DFT results

a-InGaZnO4, Zn atom (bonded to 4 O; to 5 O without the defect; 3.74 Å from the defect) at an O vacancy holding one H (charge -1; as H on metal; the missing O was bonded to 2 In, 1 Ga and 1 Zn; nearest metals In at 1.6 Å, In at 2.0 Å, Zn at 2.2 Å, Ga at 3.3 Å and Ga at 3.4 Å) / LAK on r²SCAN geometries (remark: such values missed their lab check; a learned potential made the glass; metals trap two of the electrons, and in HSE06 such forms are almost never as stable as charge +1; the sign means little, as η is near 1) / ⁶⁷Zn NQCC (C_Q): 18.4 MHz